{"compound": "PbScAlSnO6", "space_group": "R3", "method": "DFT-LDA", "remark": "doubtful: it includes the strain energy of another functional's geometry", "heat of formation [eV per atom]": -2.64}